1. H_i in a-Ga-Zn-O (Ga:Zn = 2:1), sample-averaged: r2SCAN + transition-state theory (remark: a learned potential made the glass; the activation energy is too high, to judge by measurements) log10(D [cm²/s]) (q = +1, T = 100 °C) -17.6, log10(D [cm²/s]) (q = +1, T = 200 °C) -14.2, log10(D [cm²/s]) (q = +1, T = 300 °C) -12.0, log10(D [cm²/s]) (q = +1, T = 400 °C) -10.4
2. H_i in a-In-Ga-O (In:Ga = 1:2), independent structural model 1 with 180 atoms: HSE06 (relaxed in HSE06) + transition-state theory with r2SCAN prefactors (remark: a learned potential made the glass; the activation energy is too high, to judge by measurements; the highest saddle's energy is only estimated) log₁₀(D / cm² s⁻¹) at 100 °C for EF = E_CBM, including trapping at q = -1 -20.5, log₁₀(D / cm² s⁻¹) at 200 °C for EF = E_CBM, including trapping at q = -1 -16.4, log₁₀(D / cm² s⁻¹) at 300 °C for EF = E_CBM, including trapping at q = -1 -13.7, log₁₀(D / cm² s⁻¹) at 400 °C for EF = E_CBM, including trapping at q = -1 -11.8
3. oxygen vacancy in amorphous mixed In–Zn oxide, metal ratio In:Zn = 1:1, independent structural model 6 with 162 atoms: HSE06 + transition-state theory with r2SCAN prefactors (remark: a learned potential made the glass; not checked against measurements) log10(D [cm²/s]) (q = +2, T = 100 °C) -18.6, log10(D [cm²/s]) (q = +2, T = 200 °C) -15.2, log10(D [cm²/s]) (q = +2, T = 300 °C) -13.0, log10(D [cm²/s]) (q = +2, T = 400 °C) -11.5
4. V_O in a-In-Ga-Zn-O (In:Ga:Zn = 4:2:3), independent structural model 4 with 168 atoms: HSE06 + transition-state theory with r2SCAN prefactors (remark: a learned potential made the glass; not checked against measurements) log₁₀(D / cm² s⁻¹) at 100 °C for EF = E_CBM, including trapping at q = 0 -18.6, log₁₀(D / cm² s⁻¹) at 200 °C for EF = E_CBM, including trapping at q = 0 -15.2, log₁₀(D / cm² s⁻¹) at 300 °C for EF = E_CBM, including trapping at q = 0 -12.9, log₁₀(D / cm² s⁻¹) at 400 °C for EF = E_CBM, including trapping at q = 0 -11.3